Formula & Space group & System & Method & Remark & Result \\
\hline
orthorhombic Cu$_{4}$CaCdSi$_{2}$Te$_{8}$ & Amm2, #38 & - & PET-OMat-S (machine-learned potential) & - & shear sound speed (polycrystalline) 1.440 km/s; elastic Debye temperature θ$_{D}$ 156.9 K \\
tetragonal La$_{5}$Cu$_{4}$Zn (110) surface & P4/mmm, #123 & 7.6 Å film & r2SCAN & - & surface energy per unit area 0.87 J m⁻² \\
rhombohedral SrRhF$_{6}$ & R$\bar{3}$m, #166 & neutral interstitial F, 24-atom cell, from the pure elements & SevenNet-l3i5 (machine-learned potential) & - & formation enthalpy 0.64 eV \\
Hf5Fe4Cu & P4/mmm & (101) surface, 12.1 Å film & PBEsol & - & D(E) averaged from about 0.2 eV below to about 0.2 eV above E$_{F}$ 0.773 states/eV per atom \\
tetragonal Al$_{3}$P$_{2}$As & P$\bar{4}$m2, #115 & neutral Al antisite on the As site, 48-atom cell & PBEsol & doubtful: the moment doesn't fit the electron count, so bands are partly filled on this k-mesh & total spin moment per cell 0.667 Bohr magnetons; maximum local spin moment 0.120 Bohr magnetons \\
Ge4C & P-1 & - & r2SCAN & - & D(E) averaged from about 0.4 eV below to about 0.4 eV above E$_{F}$ 0.054 states/eV per atom \\
rhombohedral In$_{3}$GaAsSb$_{3}$ (11$\bar{2}$0) surface & R3m, #160 & 6.7 Å film & r2SCAN+D3(BJ) & - & conduction band minimum below the vacuum level 4.45 eV \\
rhombohedral SrNiSi$_{2}$ & R$\bar{3}$m, #166 & Sb dopant on a Si site, 1 in 16 & r2SCAN & - & ΔE$_{sub}$ 0.47 eV \\
chalcopyrite magnesium silicon arsenide & - & Au dopant on a Si site, 10% Au & PBEsol & doubtful: the moment doesn't fit the electron count, so bands are partly filled on this k-mesh & total spin moment per cell 0.706 Bohr magnetons; maximum local spin moment 0.083 Bohr magnetons \\
TiIr2In & P4/mmm & neutral N interstitial, 32-atom cell, from the pure elements & PBEsol & - & formation enthalpy -0.34 eV \\
tetragonal TiGa (001) surface & I4$_{1}$/amd, #141 & 9.6 Å film & SCAN+rVV10 & - & electron work function 3.68 eV \\
cubic MnAu$_{2}$Zn (110) surface & Fm$\bar{3}$m, #225 & 4.4 Å film & WC & doubtful: it includes the strain energy of another functional's geometry & surface energy per unit area 1.14 J m⁻² \\
Al6C3N2 & R-3m & - & HSE06 & - & calculated gap between the highest occupied and lowest unoccupied levels 0.440 eV \\
SrCa2Ga2 & P4/mbm & - & r2SCAN & - & length of lattice vector a 8.233 Å; length of lattice vector c 4.455 Å \\
Ir4CuAl3 & Fmmm & - & HSE06 & doubtful & D(E) averaged from about 0.4 eV below to about 0.4 eV above E$_{F}$ 0.225 states/eV per atom \\
RuPtNi2Al4 & P4/mmm & Au substituting for Ni (site 1 of 2), 1 in 8 & HSE06 & - & D(E) averaged from about 0.4 eV below to about 0.4 eV above E$_{F}$ 0.286 states/eV per atom \\
Zr2Ir3In2 & R-3m & - & HSEsol & - & D(E) averaged from about 0.4 eV below to about 0.4 eV above E$_{F}$ 0.216 states/eV per atom \\
MnCrF5 & C2/c & - & PBEsol & - & maximum local spin moment 4.199 Bohr magnetons \\
monoclinic Cd$_{3}$Zn$_{3}$S$_{4}$Se$_{2}$ (100) surface & C2, #5 & 6.0 Å film & r2SCAN & - & ionisation energy 6.11 eV \\
tetragonal IrIn$_{5}$ & I4/mcm, #140 & neutral interstitial B atom, 24-atom cell & r2SCAN & - & max. displacement of host atoms 0.220 Å \\
Au5AgGa2 & I4/mcm & Cu substituting for Ag, 1 in 4 & PBEsol & - & ΔE$_{sub}$ 0.04 eV \\
monoclinic Bi$_{2}$Ge$_{2}$O$_{7}$ & C2/m, #12 & - & r2SCAN & - & cell volume per atom 14.8 Å^3/atom \\
cubic SrPtIn (001) surface & P2$_{1}$3, #198 & 14.0 Å film & r2SCAN+SOC & - & electron work function 3.59 eV \\
Ti2Si5C7 & R3m & N substituting for C (site 6 of 7), 3.57% N & HSE06 & doubtful & total spin moment per cell 1 Bohr magnetons \\